O1 P1 U1 (space group P4/nmm) by DFT (PBEsol) (remark: doubtful) -> D(E) averaged from about 0.2 eV below to about 0.2 eV above E_F 1.349 states/eV per atom, DOS spin polarization near E_F 70.79 %, maximum spin magnetic moment on a single atom 1.577 μB
Ti5Ga (space group Cmmm) by SOGGA11 -> D(E) averaged from about 0.2 eV below to about 0.2 eV above E_F 1.380 states/eV per atom
Au4 Ni1 (space group I4/mmm), on the lattice of Pd4Ni by DFT-LDA -> D(E) averaged from about 0.2 eV below to about 0.2 eV above E_F 0.423 states/eV per atom
Au3 In2 Ni4 (space group C2/m) by r2SCAN meta-GGA -> D(E) averaged from about 0.2 eV below to about 0.2 eV above E_F 0.496 states/eV per atom
HfTi2Cr2N5 (space group R3m) by r2SCAN meta-GGA -> D(E) averaged from about 0.2 eV below to about 0.2 eV above E_F 0.287 states/eV per atom, DOS spin polarization near E_F -25.79 %, maximum spin magnetic moment on a single atom 2.411 μB
Lu2WMo (space group P4mm) by DFT (PBEsol) -> D(E) averaged from about 0.2 eV below to about 0.2 eV above E_F 0.797 states/eV per atom, average electron speed at the Fermi level 3.502 10⁵ m/s
ScPd6Ge2 (space group P-62m), on the lattice of ScPd6Sn2 by r2SCAN+rVV10 -> D(E) averaged from about 0.2 eV below to about 0.2 eV above E_F 0.318 states/eV per atom
CuPb5 (space group P4/mmm) by r2SCAN+SOC -> D(E) averaged from about 0.2 eV below to about 0.2 eV above E_F 0.419 states/eV per atom
Bi2 P1 Y3 (space group P-3m1) by r2SCAN meta-GGA -> D(E) averaged from about 0.2 eV below to about 0.2 eV above E_F 0.162 states/eV per atom
Ba2AuCuAs2 (space group P-6m2) by OFR2 -> D(E) averaged from about 0.2 eV below to about 0.2 eV above E_F 0.097 states/eV per atom
Ag2 B1 Pd6 (space group Fm-3m) by DFT (PBEsol) -> D(E) averaged from about 0.2 eV below to about 0.2 eV above E_F 0.500 states/eV per atom
Ba1 Hg1 Sb2 (space group P4/nmm) by r2SCAN meta-GGA (remark: doubtful) -> D(E) averaged from about 0.2 eV below to about 0.2 eV above E_F 0.178 states/eV per atom
ordered BaNi2In1.5Ga0.5 (space group P-4m2), on the lattice of Ba2Pt4In3Ga by DFT (PBEsol) (remark: doubtful) -> D(E) averaged from about 0.2 eV below to about 0.2 eV above E_F 0.824 states/eV per atom
Ag4 Mo1 (space group I4/mmm) by r2SCAN+SOC -> D(E) averaged from about 0.2 eV below to about 0.2 eV above E_F 0.393 states/eV per atom
Ag1 Cu2 In5 (space group Cm), -0.8% biaxial strain in the (001) plane by DFT (PBEsol) (remark: doubtful: the k-mesh, or the interpolation on it, may be too coarse) -> D(E) averaged from about 0.2 eV below to about 0.2 eV above E_F 0.321 states/eV per atom
Ga1 Ru4 Sc2 Tl1 (space group P4/mmm) by MS2 -> D(E) averaged from about 0.2 eV below to about 0.2 eV above E_F 1.106 states/eV per atom
SnSi8C (space group R3m) by vdW-DF3-opt2 -> D(E) averaged from about 0.2 eV below to about 0.2 eV above E_F 0.110 states/eV per atom
Ag1 Ba1 Cu1 O4 Sr1 (space group Pmmm) by DFT-LDA -> D(E) averaged from about 0.2 eV below to about 0.2 eV above E_F 0.214 states/eV per atom
B1 Ga1 N1 Sb1 (space group Cmm2) by r2SCAN+D3(BJ) -> D(E) averaged from about 0.2 eV below to about 0.2 eV above E_F 0.206 states/eV per atom, average electron speed at the Fermi level 6.572 10⁵ m/s
Al1 Cu3 Ti2 (space group Cmmm) by BLYP -> D(E) averaged from about 0.2 eV below to about 0.2 eV above E_F 0.740 states/eV per atom, DOS spin polarization near E_F 7.54 %, maximum spin magnetic moment on a single atom 0.581 μB
Au1 Cu4 Er1 (space group F-43m) by DFT (PBEsol) (remark: doubtful) -> D(E) averaged from about 0.2 eV below to about 0.2 eV above E_F 1.389 states/eV per atom, DOS spin polarization near E_F -56.52 %
Co3 Sb1 Sn2 (space group P4/mmm) by PBEsol+SOC (remark: doubtful) -> D(E) averaged from about 0.2 eV below to about 0.2 eV above E_F 1.169 states/eV per atom
MgHfPtZn (space group P42/mmc), +2.4% biaxial strain in the (001) plane by r2SCAN+rVV10 -> D(E) averaged from about 0.2 eV below to about 0.2 eV above E_F 0.403 states/eV per atom, elastic strain energy 6.141 meV per atom, average in-plane stress (σ_xx + σ_yy)/2 (tensile > 0) 2.089 GPa
Gd1 Pd2 Si2 (space group I4/mmm), -4.5% uniaxial strain along [001] by HSE06 hybrid DFT -> D(E) averaged from about 0.2 eV below to about 0.2 eV above E_F 0.321 states/eV per atom, DOS spin polarization near E_F -1.35 %, maximum spin magnetic moment on a single atom 7.105 μB
Ir3Mg4 (space group R-3m), on the lattice of Ir3In4 by HSE06 hybrid DFT -> D(E) averaged from about 0.2 eV below to about 0.2 eV above E_F 0.612 states/eV per atom
O3 Tb2 (space group P-3m1), +1% biaxial strain in the (0001) plane by PBEsol+SOC -> D(E) averaged from about 0.2 eV below to about 0.2 eV above E_F 2.635 states/eV per atom, maximum spin magnetic moment on a single atom 5.749 μB, maximum magnitude of the site-projected orbital moment 1.609 μB
Co1 Pd3 Pt2 (space group R32) by rev-vdW-DF2 -> D(E) averaged from about 0.2 eV below to about 0.2 eV above E_F 1.474 states/eV per atom, DOS spin polarization near E_F -50.30 %, maximum spin magnetic moment on a single atom 2.054 μB
Co1 H5 La1 (space group Immm), at 8 GPa by DFT (PBEsol) -> D(E) averaged from about 0.2 eV below to about 0.2 eV above E_F 0.110 states/eV per atom
C1 Nb6 (space group P-31m), on the lattice of Zr6C by r2SCAN meta-GGA -> D(E) averaged from about 0.2 eV below to about 0.2 eV above E_F 1.165 states/eV per atom
S3 Se2 Te1 Zr3 (space group P3m1), +0.8% biaxial strain in the (0001) plane by GFN1-xTB (tight binding) -> D(E) averaged from about 0.2 eV below to about 0.2 eV above E_F 0.550 states/eV per atom
Fe4 Ir1 Pd1 Si2 (space group P-4m2) by TM -> D(E) averaged from about 0.2 eV below to about 0.2 eV above E_F 0.528 states/eV per atom, DOS spin polarization near E_F -11.83 %, maximum spin magnetic moment on a single atom 2.786 μB
As1 Fe1 Ir1 La1 P1 (space group C222) by HISS -> D(E) averaged from about 0.2 eV below to about 0.2 eV above E_F 0.252 states/eV per atom